Relaxed structures from a DFT study of these cases:
- Ge on Ga's site with added H near the interface of Al2O3 on cation-terminated In0.5Ga0.5As(001)
- Ge on Ga's site near the interface of Al2O3 on cation-terminated In0.5Ga0.5As(001)

They can include metastable forms and reference structures, such as a clean host or a free molecule. Learned potentials proposed many of the starting structures, and made any amorphous part.

A periodic cell (Al58As48Ga27GeH3In28O98), relaxed in r2SCAN:
263
Lattice="11.849 0 0 0 11.7451 0 0.4268 0.5867 31.418" pbc="T T T"
In 6.543 5.624 0.015
In 0.479 0.104 0.059
Ga 9.108 3.128 0.099
O 7.892 10.587 0.135
Ga 2.678 3.298 0.235
In 11.445 6.598 0.271
In 6.147 0.056 0.458
Ga 8.99 9.265 0.849
Ga 2.927 9.161 0.859
As 4.406 4.727 1.501
As 7.671 1.8 1.655
As 10.28 4.7 1.658
As 7.557 7.453 1.744
As 1.707 1.654 1.822
As 1.569 7.454 1.822
As 10.578 10.757 1.873
As 4.446 10.617 2.008
In 0.075 3.204 3.113
In 5.945 3.26 3.068
Ga 9.054 0.343 3.201
Ga 3.131 6.066 3.172
Ga 8.909 6.059 3.241
In 6.028 8.95 3.279
In 0.11 9.099 3.316
Ga 3.033 0.338 3.395
As 1.725 4.617 4.618
As 7.682 10.521 4.605
As 4.493 1.788 4.713
As 10.342 1.802 4.691
As 7.546 4.61 4.685
As 4.362 7.57 4.712
As 10.329 7.552 4.673
As 1.717 10.531 4.79
In 6.091 0.234 6.103
Ga 8.947 3.178 6.147
In 0.133 6.101 6.105
Ga 8.992 9.056 6.125
In 11.923 0.293 6.164
Ga 3.068 3.206 6.152
In 6 6.121 6.158
Ga 3.067 9.059 6.212
As 1.709 1.74 7.624
As 7.62 1.711 7.643
As 10.368 4.604 7.557
As 4.417 4.656 7.638
As 1.69 7.577 7.626
As 7.613 7.606 7.598
As 4.492 10.532 7.592
As 10.337 10.531 7.614
Ga 3.125 0.261 9.027
Ga 8.994 6.063 8.969
Ga 8.988 0.242 9.1
In 6.018 3.191 9.11
In 11.929 3.172 9.113
Ga 3.058 6.121 9.086
In 6.038 9.07 9.111
In 11.931 9.054 9.078
As 10.356 7.45 10.438
As 7.639 4.69 10.536
As 1.754 10.541 10.451
As 4.43 1.719 10.572
As 10.335 1.7 10.609
As 1.672 4.685 10.552
As 4.443 7.565 10.554
As 7.64 10.527 10.594
Ga 8.984 8.873 11.864
Ga 3.04 9.045 11.946
In 0.199 0.237 11.968
Ga 3.031 3.218 11.989
Ga 8.986 3.25 12.038
In 6.08 0.313 12.07
In 6.067 6.147 12.067
In 11.955 6.142 12.074
As 10.751 9.987 13.06
As 4.386 10.532 13.364
As 1.627 1.834 13.489
As 4.41 4.671 13.462
As 1.734 7.613 13.527
As 7.558 1.928 13.556
As 10.356 4.679 13.562
As 7.659 7.623 13.568
H 9.872 11.002 13.939
Ga 3.05 0.296 14.751
Ga 3.111 6.145 14.909
In 6.034 9.235 14.901
Ge 9.044 0.517 14.995
In 5.889 3.259 15.051
In 11.934 3.28 15.134
Ga 8.996 6.103 15.072
In 11.892 8.868 15.096
As 1.535 10.753 16.195
As 4.476 1.48 16.346
As 7.474 10.911 16.35
As 4.498 7.66 16.361
As 7.581 4.622 16.539
As 1.812 4.76 16.486
As 10.329 1.837 16.699
As 10.354 7.457 16.712
Ga 2.875 9.132 17.396
Ga 8.766 9.203 17.507
Ga 3.069 2.933 17.638
In 6.38 6.538 17.8
In 0.388 0.537 18.047
O 1.527 8.048 18.147
Ga 8.796 3.054 18.156
In 6.081 0.46 18.33
In 0.525 6.216 18.315
O 7.374 8.249 18.375
O 1.624 2.152 18.597
O 4.347 3.358 18.947
O 7.863 1.588 18.96
O 2.804 10.076 19.088
O 8.753 10.226 19.146
H 9.414 4.02 19.202
O 3.373 6.048 19.511
O 4.329 0.738 19.619
Al 1.36 9.023 19.591
O 5.721 10.279 19.714
O 0.741 4.652 19.771
Al 4.592 4.871 19.784
O 6.074 5.88 19.788
Al 7.225 9.348 19.775
O 11.506 9.365 19.834
O 11.683 11.789 19.987
Al 1.162 2.984 20.08
Al 10.209 10.679 20.148
Al 4.041 10.819 20.156
O 11.819 6.991 20.474
Al 4.383 2.28 20.592
Al 8.033 1.504 20.777
O 11.471 2.534 20.819
O 6.285 2.226 20.924
O 2.289 8.353 20.944
Al 3.117 6.842 20.999
O 9.595 0.522 21.137
O 2.614 2.96 21.095
O 7.224 8.238 21.196
Al 0.48 5.542 21.256
Al 11.028 8.368 21.338
O 4.771 4.058 21.375
Al 6.221 6.745 21.364
O 9.616 9.573 21.426
O 8.579 3.118 21.542
Al 11.441 0.883 21.658
O 3.209 10.643 21.809
Al 6.723 3.714 21.931
O 7.362 11.946 21.931
Al 10.312 3.315 21.955
O 2.146 5.689 21.998
O 4.572 6.954 21.989
O 4.317 1.228 22.187
O 10.983 4.935 22.242
O 1.272 0.951 22.396
Al 3.089 4.106 22.439
O 6.945 5.465 22.364
O 9.922 7.415 22.471
Al 8.52 8.577 22.5
O 0.362 9.076 22.522
Al 2.179 9.269 22.473
Al 5.999 1.11 22.618
Al 8.999 11.511 22.82
Al 2.892 12.125 22.83
O 10.883 11.466 23.052
O 11.035 2.33 23.248
O 6.527 2.718 23.38
Al 10.299 6.055 23.498
O 1.629 3.766 23.611
O 2.904 8.115 23.636
O 4.184 4.764 23.701
O 8.572 9.983 23.68
Al 1.072 2.079 23.804
Al 3.834 6.575 23.808
O 7.633 7.705 23.833
Al 11.829 10.24 23.825
O 8.85 1.188 23.959
Al 7.284 6.01 24.054
O 1.813 10.348 24.077
O 8.97 5.192 24.242
O 6.184 0.472 24.382
O 2.817 1.298 24.371
O 11.78 6.378 24.441
Al 7.342 1.791 24.616
Al 1.208 5.125 24.733
O 5.316 6.825 24.728
Al 10.336 1.681 24.9
Al 8.198 8.949 25.101
Al 2.425 8.994 25.102
O 12.115 1.463 25.24
Al 5.065 4.638 25.241
O 11.043 9.559 25.24
O 6.822 4.792 25.252
O 2.657 5.955 25.256
O 6.378 9.55 25.395
O 9.497 7.567 25.555
Al 8.559 4.147 25.709
Al 11.428 7.777 25.71
O 10.259 3.361 25.78
Al 3.718 1.458 25.892
Al 5.421 8.165 25.897
Al 6.098 11.228 25.854
O 4.656 3.017 25.967
O 7.848 2.529 26.082
O 1.269 8.32 26.218
O 3.753 8.761 26.219
O 9.771 0.499 26.272
O 1.061 4.308 26.31
O 4.592 11.796 26.546
O 8.614 9.701 26.7
Al 10.306 10.508 26.702
Al 0.764 1.048 26.845
O 4.56 5.354 26.9
Al 2.648 5.105 27.022
O 2.419 1.487 27.131
Al 11.443 3.663 27.088
Al 9.401 6.648 27.055
O 11.165 6.563 27.051
O 6.597 7.47 27.079
O 12.12 11.173 27.061
O 6.968 12.051 27.204
O 8.749 5.038 27.258
Al 8.482 1.272 27.369
Al 2.624 8.094 27.598
Al 4.885 3.657 27.738
O 11.571 2.067 27.871
O 1.944 6.45 27.985
Al 7.65 8.832 28.036
Al 5.626 6.326 28.123
O 3.132 3.808 28.21
O 10.841 9.446 28.21
Al 12.133 6.2 28.448
O 4.191 7.554 28.403
O 6.074 9.706 28.439
Al 5.438 12.096 28.358
O 4.94 2.085 28.469
O 8.833 2.656 28.544
O 6.295 4.607 28.474
O 8.883 7.458 28.466
Al 12.232 10.411 28.619
Al 8.04 4.21 28.722
O 11.77 4.49 28.687
O 1.98 9.521 28.689
Al 3.107 1.95 28.764
O 9.255 12.038 28.817
Al 10.572 1.409 29.226
O 3.735 11.897 29.153
Al 5.213 8.558 29.43
Al 10.011 8.467 29.459
O 8.453 9.493 29.523
O 6.208 7.108 29.742
O 11.454 7.178 29.677
O 11.766 11.768 29.717
Al 3.043 10.467 29.765
Al 8.095 11.151 29.792
O 6.54 12.019 29.833
O 1.739 2.125 29.916
Al 0.654 3.529 30.021
O 8.346 4.742 30.434
O 10.909 2.67 30.571
O 4.197 9.371 30.585
H 4.142 3.233 30.681
O 1.507 4.643 31.067
O 10.472 8.8 31.179
O 2.152 10.768 31.249

A periodic cell (Al58As48Ga27GeH3In28O98), relaxed in r2SCAN:
263
Lattice="11.849 0 0 0 11.7451 0 0.4268 0.5867 31.418" pbc="T T T"
In 6.546 5.628 0.021
In 0.473 0.114 0.06
Ga 9.112 3.139 0.102
O 7.885 10.595 0.133
Ga 2.675 3.312 0.244
In 11.444 6.605 0.276
In 6.14 0.067 0.449
Ga 2.924 9.178 0.86
Ga 8.988 9.278 0.85
As 4.393 4.751 1.507
As 7.647 1.827 1.643
As 10.263 4.72 1.663
As 7.542 7.476 1.745
As 1.685 1.674 1.827
As 1.558 7.478 1.823
As 10.556 10.79 1.881
As 4.431 10.646 2.005
In 0.054 3.227 3.118
In 5.926 3.279 3.075
Ga 9.016 0.386 3.198
Ga 3.114 6.093 3.175
Ga 8.89 6.087 3.244
In 6.007 8.976 3.276
In 0.091 9.123 3.309
Ga 3.01 0.359 3.396
As 1.694 4.654 4.615
As 7.636 10.575 4.6
As 4.461 1.815 4.717
As 10.291 1.855 4.693
As 7.519 4.644 4.689
As 4.334 7.607 4.715
As 10.302 7.589 4.669
As 1.687 10.558 4.789
In 6.035 0.26 6.129
In 11.859 0.317 6.129
Ga 3.028 3.238 6.144
In 0.103 6.137 6.104
Ga 8.96 9.118 6.096
Ga 8.918 3.243 6.178
In 5.969 6.155 6.158
Ga 3.031 9.089 6.22
As 7.588 1.742 7.645
As 1.615 1.782 7.577
As 4.372 4.693 7.627
As 10.324 4.705 7.598
As 1.647 7.614 7.636
As 7.569 7.697 7.559
As 4.413 10.572 7.628
As 10.304 10.558 7.611
Ga 2.966 0.298 9.008
Ga 8.968 6.249 8.979
Ga 8.955 0.273 9.098
In 5.977 3.228 9.093
In 11.881 3.214 9.105
Ga 3.016 6.151 9.086
In 5.993 9.104 9.118
In 11.89 9.087 9.095
As 7.596 4.829 10.42
As 4.294 1.756 10.463
As 1.637 10.58 10.529
As 10.301 1.729 10.601
As 1.626 4.715 10.55
As 4.395 7.594 10.558
As 10.32 7.594 10.569
As 7.616 10.547 10.597
In 5.9 0.291 11.89
Ga 8.929 3.374 11.869
Ga 2.992 3.238 11.972
Ga 2.979 9.058 11.954
In 11.912 0.249 12.092
In 11.901 6.13 12.099
In 6.022 6.155 12.055
Ga 8.959 9.028 12.054
As 7.117 2.267 13.037
As 4.387 10.497 13.36
As 1.648 1.816 13.483
As 4.34 4.71 13.46
As 1.654 7.643 13.535
As 10.399 10.378 13.547
As 10.332 4.591 13.557
As 7.648 7.566 13.582
H 8.163 1.384 13.924
Ga 3.07 12.015 14.742
Ge 9.168 0.292 14.94
Ga 3.027 6.156 14.912
In 6.025 9.16 14.897
In 5.845 3.306 15.039
In 11.924 3.165 15.144
Ga 9.017 6.043 15.066
In 11.852 8.914 15.126
As 1.634 10.68 16.214
As 4.513 1.456 16.327
As 7.546 10.754 16.322
As 4.525 7.565 16.372
As 7.652 4.505 16.525
As 1.787 4.7 16.479
As 10.501 1.483 16.664
As 10.389 7.385 16.715
Ga 2.934 9.048 17.421
Ga 8.797 9.082 17.53
Ga 3.111 2.912 17.637
In 6.441 6.433 17.795
Ga 8.912 2.79 18.018
In 0.585 0.413 18.14
O 1.561 7.988 18.157
In 6.114 0.392 18.287
In 0.537 6.165 18.312
O 7.399 8.151 18.408
O 1.701 2.121 18.628
O 7.883 1.48 18.939
O 4.386 3.335 18.945
H 9.647 3.734 19.008
O 2.819 10.036 19.097
O 8.782 10.156 19.143
O 3.409 6.019 19.519
O 4.366 0.703 19.602
Al 1.372 8.963 19.596
O 5.75 10.248 19.668
O 0.779 4.624 19.785
Al 4.624 4.84 19.793
O 6.112 5.835 19.796
Al 7.247 9.299 19.766
O 11.511 9.313 19.806
Al 1.205 2.958 20.095
Al 10.238 10.643 20.147
Al 4.067 10.789 20.149
O 11.754 11.719 20.051
O 11.861 6.968 20.489
Al 4.424 2.247 20.582
Al 8.062 1.47 20.758
O 11.514 2.495 20.82
O 6.323 2.199 20.904
Al 3.152 6.817 21.002
O 2.319 8.325 20.951
O 9.628 0.493 21.12
O 2.656 2.934 21.108
O 7.244 8.219 21.205
Al 0.521 5.518 21.266
Al 11.05 8.341 21.34
O 4.811 4.026 21.38
Al 6.252 6.718 21.365
O 9.649 9.555 21.439
O 8.617 3.097 21.5
Al 11.478 0.851 21.672
O 3.242 10.621 21.808
Al 10.347 3.284 21.94
Al 6.757 3.689 21.911
O 7.394 11.918 21.923
O 2.185 5.666 22.008
O 4.605 6.934 21.991
O 4.356 1.197 22.177
O 11.014 4.907 22.236
O 1.306 0.928 22.409
Al 3.127 4.08 22.449
O 6.983 5.439 22.359
O 9.94 7.387 22.468
Al 8.542 8.557 22.504
O 0.385 9.063 22.515
Al 2.204 9.253 22.472
Al 6.037 1.086 22.613
Al 9.026 11.487 22.816
Al 2.928 12.107 22.831
O 10.904 11.449 23.064
O 11.062 2.309 23.245
O 6.569 2.696 23.362
Al 10.328 6.026 23.489
O 1.655 3.749 23.615
O 2.926 8.099 23.637
O 4.213 4.75 23.704
O 8.589 9.963 23.682
Al 1.104 2.061 23.81
Al 3.851 6.558 23.806
O 7.647 7.684 23.834
Al 11.852 10.221 23.826
O 8.876 1.17 23.952
Al 7.327 5.983 24.045
O 1.836 10.33 24.075
O 9.001 5.17 24.239
O 6.213 0.457 24.379
O 2.853 1.29 24.369
O 11.8 6.36 24.44
Al 7.371 1.776 24.61
Al 1.229 5.107 24.736
O 5.321 6.803 24.744
Al 10.36 1.665 24.896
Al 8.21 8.933 25.103
Al 2.444 8.976 25.102
O 12.139 1.451 25.243
O 11.061 9.544 25.24
Al 5.087 4.658 25.252
O 6.849 4.784 25.254
O 2.677 5.939 25.258
O 6.388 9.537 25.394
O 9.509 7.556 25.558
Al 8.583 4.133 25.712
Al 11.443 7.763 25.709
O 10.279 3.348 25.778
Al 3.74 1.463 25.895
Al 5.432 8.153 25.901
Al 6.114 11.218 25.854
O 4.675 3.027 25.971
O 7.868 2.516 26.078
O 1.284 8.306 26.217
O 3.766 8.753 26.225
O 1.076 4.3 26.315
O 9.788 12.233 26.271
O 4.61 11.796 26.544
O 8.625 9.692 26.699
Al 10.321 10.497 26.701
Al 0.779 1.042 26.852
O 4.574 5.357 26.915
Al 2.661 5.102 27.028
O 2.434 1.489 27.13
Al 11.457 3.658 27.09
Al 9.414 6.643 27.061
O 11.178 6.559 27.054
O 6.607 7.466 27.088
O 12.134 11.166 27.065
O 6.983 12.043 27.203
O 8.769 5.028 27.259
Al 8.496 1.263 27.366
Al 2.633 8.091 27.605
Al 4.899 3.658 27.742
O 11.583 2.063 27.873
O 1.953 6.446 27.99
Al 7.658 8.828 28.038
Al 5.636 6.327 28.136
O 3.146 3.807 28.217
O 10.849 9.445 28.215
O 4.197 7.555 28.415
O 6.082 9.705 28.441
Al 5.445 12.094 28.352
O 4.951 2.084 28.47
O 8.852 2.652 28.544
O 6.311 4.605 28.479
Al 12.142 6.199 28.455
O 8.893 7.454 28.47
Al 12.236 10.412 28.627
Al 8.056 4.208 28.723
O 11.777 4.488 28.688
O 1.985 9.519 28.692
Al 3.117 1.952 28.766
O 9.26 12.035 28.817
O 3.741 11.898 29.149
Al 10.569 1.418 29.226
Al 5.219 8.563 29.437
Al 10.016 8.468 29.464
O 8.458 9.492 29.525
O 6.215 7.112 29.749
O 11.459 7.179 29.682
O 11.766 11.772 29.719
Al 3.047 10.471 29.764
Al 8.095 11.15 29.79
O 6.541 12.02 29.827
O 1.746 2.129 29.918
Al 0.659 3.531 30.023
O 8.354 4.749 30.433
O 10.912 2.676 30.575
O 4.202 9.38 30.59
H 4.143 3.241 30.698
O 1.506 4.653 31.066
O 10.473 8.808 31.185
O 2.15 10.78 31.244

A periodic cell (Al58As48Ga27GeH3In28O98, charge +1, net moment 1 μB), relaxed in r2SCAN:
263
Lattice="11.849 0 0 0 11.7451 0 0.4268 0.5867 31.418" pbc="T T T"
In 6.545 5.631 0.015
In 0.476 0.113 0.054
Ga 9.112 3.139 0.098
O 7.893 10.6 0.132
Ga 2.674 3.313 0.236
In 11.447 6.609 0.272
In 6.146 0.068 0.449
Ga 8.993 9.282 0.849
Ga 2.927 9.176 0.858
As 4.398 4.75 1.508
As 7.657 1.823 1.649
As 10.27 4.721 1.66
As 7.549 7.475 1.742
As 1.694 1.672 1.823
As 1.564 7.475 1.826
As 10.564 10.791 1.883
As 4.437 10.643 2.003
In 0.066 3.229 3.107
In 5.936 3.28 3.067
Ga 9.03 0.384 3.205
Ga 3.124 6.093 3.176
Ga 8.899 6.085 3.237
In 6.016 8.974 3.27
In 0.101 9.124 3.306
Ga 3.021 0.36 3.39
As 1.705 4.65 4.619
As 7.648 10.564 4.606
As 4.474 1.815 4.714
As 10.314 1.858 4.698
As 7.532 4.641 4.688
As 4.347 7.609 4.72
As 10.312 7.588 4.668
As 1.701 10.558 4.788
In 6.048 0.259 6.117
In 11.886 0.322 6.13
Ga 3.046 3.236 6.139
In 0.114 6.139 6.097
In 5.986 6.154 6.15
Ga 8.973 9.107 6.099
Ga 8.935 3.246 6.171
Ga 3.044 9.093 6.217
As 7.607 1.738 7.636
As 1.654 1.776 7.593
As 4.389 4.696 7.626
As 10.338 4.71 7.604
As 1.663 7.613 7.636
As 7.589 7.675 7.577
As 4.43 10.575 7.631
As 10.319 10.561 7.605
Ga 3.008 0.298 9.03
Ga 8.982 6.229 9.006
Ga 8.974 0.272 9.083
In 5.999 3.226 9.068
In 11.912 3.223 9.086
Ga 3.033 6.153 9.079
In 6.004 9.096 9.104
In 11.903 9.091 9.078
As 4.348 1.77 10.495
As 7.606 4.789 10.457
As 1.65 10.576 10.53
As 10.328 1.736 10.58
As 1.648 4.719 10.552
As 4.406 7.596 10.559
As 10.338 7.609 10.576
As 7.626 10.547 10.581
In 5.945 0.283 11.912
Ga 8.984 3.355 11.888
Ga 3.02 3.252 11.969
In 6.032 6.159 12.046
Ga 8.94 9.028 12.035
Ga 2.992 9.06 11.95
In 11.951 0.292 12.063
In 11.925 6.145 12.084
As 7.287 2.145 13.165
As 4.396 10.501 13.356
As 1.685 1.825 13.482
As 4.376 4.701 13.471
As 1.67 7.647 13.539
As 10.422 10.399 13.512
As 10.352 4.623 13.552
As 7.662 7.559 13.576
H 8.375 1.216 14.065
Ga 3.092 12.018 14.745
Ga 3.046 6.15 14.924
In 6.015 9.129 14.863
In 11.954 3.196 15.095
In 5.88 3.289 15.053
Ga 9.031 6.053 15.075
In 11.864 8.915 15.134
Ge 9.236 11.852 15.074
As 1.645 10.688 16.207
As 4.516 1.461 16.342
As 7.502 10.736 16.331
As 4.527 7.572 16.382
As 7.655 4.527 16.539
As 1.786 4.704 16.484
As 10.488 1.526 16.61
As 10.395 7.394 16.72
Ga 2.935 9.056 17.43
Ga 8.803 9.079 17.544
Ga 3.095 2.913 17.645
In 6.433 6.444 17.812
Ga 8.88 2.798 18.01
In 0.583 0.397 18.126
O 1.552 8.005 18.148
In 6.079 0.438 18.332
In 0.561 6.17 18.334
O 7.383 8.175 18.403
O 1.656 2.131 18.607
O 7.871 1.486 18.934
O 4.369 3.341 18.943
H 9.71 3.681 18.977
O 2.81 10.045 19.095
O 8.773 10.176 19.128
O 3.382 6.022 19.515
O 4.321 0.719 19.607
Al 1.363 8.969 19.598
O 5.748 10.288 19.653
O 0.758 4.625 19.787
Al 4.601 4.846 19.797
O 6.089 5.842 19.797
Al 7.239 9.32 19.77
O 11.508 9.333 19.807
O 11.721 11.75 20.02
Al 1.182 2.957 20.095
Al 10.223 10.656 20.147
Al 4.049 10.802 20.157
O 11.853 6.974 20.475
Al 4.4 2.256 20.6
Al 8.048 1.476 20.765
O 11.491 2.506 20.82
O 6.305 2.202 20.892
O 2.31 8.328 20.946
Al 3.133 6.817 21.007
O 9.61 0.495 21.118
O 2.636 2.938 21.101
O 7.221 8.23 21.198
Al 0.498 5.522 21.271
Al 11.037 8.346 21.336
O 4.79 4.027 21.379
Al 6.236 6.724 21.371
O 9.626 9.548 21.416
O 8.6 3.103 21.493
Al 11.458 0.866 21.679
O 3.231 10.621 21.805
Al 10.328 3.294 21.947
Al 6.739 3.692 21.913
O 7.376 11.92 21.919
O 2.163 5.666 22.004
O 4.588 6.931 21.988
O 4.34 1.194 22.181
O 10.992 4.916 22.239
O 1.292 0.931 22.403
O 6.963 5.441 22.359
Al 3.103 4.083 22.454
O 9.931 7.392 22.461
Al 8.53 8.558 22.5
O 0.374 9.065 22.509
Al 2.193 9.251 22.472
Al 6.019 1.079 22.624
Al 9.011 11.493 22.82
Al 2.909 12.099 22.84
O 10.891 11.443 23.046
O 11.046 2.303 23.238
O 6.554 2.691 23.357
Al 10.307 6.038 23.5
O 1.637 3.751 23.613
O 2.915 8.099 23.635
O 4.198 4.748 23.705
O 8.582 9.964 23.673
Al 1.094 2.06 23.812
Al 3.84 6.558 23.819
O 7.64 7.686 23.826
Al 11.841 10.223 23.821
O 8.863 1.175 23.949
Al 7.296 5.99 24.052
O 1.83 10.336 24.065
O 8.979 5.174 24.237
O 6.203 0.455 24.381
O 2.837 1.291 24.37
O 11.789 6.364 24.437
Al 7.358 1.778 24.614
Al 1.215 5.111 24.738
O 5.325 6.809 24.731
Al 10.345 1.67 24.901
Al 8.204 8.934 25.1
Al 2.437 8.982 25.101
O 12.124 1.449 25.239
O 11.052 9.548 25.236
Al 5.075 4.634 25.25
O 6.832 4.775 25.25
O 2.666 5.943 25.254
O 6.385 9.537 25.389
O 9.504 7.555 25.548
Al 8.571 4.136 25.71
Al 11.437 7.768 25.709
O 10.272 3.353 25.774
Al 3.727 1.454 25.899
Al 5.428 8.154 25.898
Al 6.107 11.214 25.858
O 4.666 3.012 25.971
O 7.861 2.518 26.078
O 1.278 8.312 26.213
O 3.761 8.751 26.218
O 9.776 0.49 26.268
O 1.068 4.3 26.314
O 4.599 11.788 26.544
O 8.619 9.691 26.696
Al 10.313 10.499 26.701
Al 0.768 1.042 26.85
O 4.566 5.35 26.906
Al 2.653 5.1 27.029
O 2.423 1.484 27.131
Al 11.447 3.661 27.09
Al 9.406 6.644 27.056
O 11.171 6.561 27.051
O 6.603 7.463 27.081
O 12.123 11.167 27.062
O 6.974 12.045 27.204
O 8.759 5.031 27.256
Al 8.488 1.264 27.368
Al 2.628 8.09 27.602
Al 4.892 3.653 27.744
O 11.574 2.065 27.871
O 1.946 6.447 27.986
Al 7.653 8.827 28.036
Al 5.63 6.324 28.129
O 3.138 3.804 28.215
O 10.842 9.444 28.212
O 4.193 7.551 28.408
O 6.075 9.704 28.434
Al 5.439 12.09 28.357
O 4.943 2.08 28.472
O 8.845 2.653 28.545
O 6.302 4.604 28.477
Al 12.135 6.201 28.452
O 8.888 7.455 28.467
Al 12.23 10.411 28.624
Al 8.048 4.209 28.722
O 11.771 4.49 28.687
O 1.98 9.517 28.69
Al 3.11 1.947 28.766
O 9.256 12.034 28.814
Al 10.564 1.418 29.225
O 3.734 11.895 29.15
Al 5.214 8.561 29.431
Al 10.011 8.468 29.463
O 8.452 9.49 29.526
O 6.212 7.111 29.744
O 11.453 7.179 29.681
O 11.763 11.772 29.717
Al 3.041 10.467 29.763
Al 8.095 11.149 29.79
O 6.538 12.016 29.83
O 1.743 2.131 29.922
Al 0.655 3.533 30.022
O 8.349 4.748 30.434
O 10.909 2.676 30.575
O 4.198 9.376 30.587
H 4.149 3.254 30.692
O 1.502 4.653 31.069
O 10.475 8.812 31.183
O 2.148 10.775 31.247
